DFT results

Task: estimate the Meep, on r2SCAN+rVV10 result for PdSe4Ti2 (C2/m).
Answer: wire-grid polarisation extinction ratio for 365 nm light 24.9 dB and optical transmission through the wire-grid polarizer (WGP) at 365 nm 65 %

Task: estimate the Meep, on r2SCAN result for GeSnY (Cmcm).
Answer: wire-grid polarisation extinction ratio for 365 nm light 31.2 dB and optical transmission through the wire-grid polarizer (WGP) at 365 nm 66 %

Task: estimate the Meep, on r2SCAN result for GeLa2Pt3 (Pmm2).
Answer: wire-grid polarisation extinction ratio for 365 nm light 27.8 dB and optical transmission through the wire-grid polarizer (WGP) at 365 nm 65 %

Task: estimate the Meep, on r2SCAN result for ScPtGe (Pnma).
Answer: wire-grid polarisation extinction ratio for 365 nm light 29.9 dB and optical transmission through the wire-grid polarizer (WGP) at 365 nm 65 %